1. LaSBr (lanthanum sulfobromide) (P21/c): r²SCAN+D4 mass density 4.68 g/cm^3, energy above the lowest-energy combination of other phases -9 meV atom⁻¹ [experiment: LaSBr (CeSI type, orthorhombic, Pbca): density 4.72 g/cm³ (X-ray density)]